Computed values

1. MgInGaO4 in R3m, biaxially strained by -1% in the (0001) plane: HSE06 calculated energy band gap 3.81 eV
2. BaAuSi2P3 in P21/m: HSE06 calculated energy band gap 1.44 eV
3. Be2CdSSe2 in Cmc21: PBE0 calculated energy band gap 4.28 eV
4. orthorhombic tridymite (SiO2) in C2221, +1.6% uniaxial strain along [100]: r2SCAN calculated energy band gap 6.28 eV [observed: unstrained SiO2 (phase not stated): band gap = 9.0 eV (indirect)]
5. B3 BeSe, shear strain of +2.25% between the [001] and [110] directions: DSH calculated energy band gap 3.87 eV [observed: unstrained BeSe (F-43m): band gap = 4.0 eV]
6. Sr6S5Se in C2/m: HSE06 calculated energy band gap 3.37 eV
7. Ti5InAl4 in P4/mmm: r2SCAN calculated energy band gap 0.00 eV
8. ZrAg2In in P2/m: r2SCAN (remark: doubtful) calculated energy band gap 0.00 eV